First-principles data

| Formula | Space group | Case | Theory | Quadrupole coupling eQVzz/h of ²⁷Al [MHz] | Net spin on the atom (in its Voronoi cell) [electrons] |
|---|---|---|---|---|---|
| wurtzite aluminum nitride | P6₃mc | Hf_Al–O_N, charge +1, spin 1/2, about C1 symmetry, nucleus: Al with 4 N at 1.88 to 1.90 Å, 5.28 Å from the atom with the most spin | PBEsol on HSE06 geometries | -1.80 | 0.011 |
| sapphire (alumina) | - | Mn_Al defect, charge +1, spin 3/2, about C3 symmetry, nucleus: Al with 6 O at 1.84 to 1.99 Å, 2.82 Å from the atom with the most spin, mean of 3 alike | r²SCAN on HSE06 geometries | -1.97 | 0.003 |